First-principles data

Q: What does r²SCAN give for W2O3Se3 (Cmm2, no. 35) (remark: doubtful: it includes the strain energy of another functional's geometry)?
A: The formation energy is -1.1 eV per atom.

Q: What does GGA-PBE give for NbY (P-6m2, no. 187)?
A: The formation energy is 0.5 eV per atom.